Ti3Co2RuSi3 in Cm by r²SCAN => average Ru-site bond length (8 nearest neighbors) 2.488 Å